crystal, symmetry, system, theory, remark, ω_max(Γ) [cm⁻¹]
Zn₂BeCdS₄, No. 156, +6.75% shear strain between [1-100] and [0001], PBEsol, without LO-TO splitting, 583